Computed values

- Ga6Sr in P4/nbm: r2SCAN meta-GGA (remark: doubtful) DOS within ~0.4 eV of E_F 0.258 states/eV per atom
- SnIn3AuSb in Pmm2: r2SCAN meta-GGA DOS within ~0.4 eV of E_F 0.481 states/eV per atom
- HfNbCS in P-6m2: HSE06 hybrid DFT DOS within ~0.4 eV of E_F 0.278 states/eV per atom
- Nb2GaC MAX phase in P63/mmc, Pt substituting for Ga, 1 in 8: DFT (PBEsol) DOS within ~0.4 eV of E_F 0.397 states/eV per atom